Computed values

stannite Cu₂CdSiTe₄ [I-42m, no. 121] by r²SCAN's bands fitted to HSE06's (with spin-orbit coupling) -> HSE06+SOC band gap of the bands used 1.13 eV